Computed values

| crystal | case | functional | remark | nearest-neighbor distance d$_{NN}$ of the projectile at 1.2 fs [Å] | nearest-neighbor distance d$_{NN}$ of the projectile at 7.1 fs [Å] | nearest-neighbor distance d$_{NN}$ of the projectile at 13 fs [Å] | nearest-neighbor distance d$_{NN}$ of the projectile at 19 fs [Å] | nearest-neighbor distance d$_{NN}$ of the projectile at 26.9 fs [Å] | nearest-neighbor distance d$_{NN}$ of the projectile at 31.4 fs [Å] |
|---|---|---|---|---|---|---|---|---|---|
| β-Si$_3$N$_4$ (0001) face with 6.0 NH$_2$/nm² plus 6.0 NH/nm², after 4.0/nm² of the NH$_2$ were swapped for F | one impact of a neutral 25 eV Ar atom, incidence ⊥ surface, F 1.43 Å off the incident axis at depth 0.2 Å, H 1.64 Å off it at depth 0.8 Å, slab T = 0 K, depth from the top host atom (+ below, − above) | r2SCAN molecular dynamics | one trajectory, not a mean | 3.22 | 2.65 | 2.16 | 1.86 | 1.89 | 1.80 |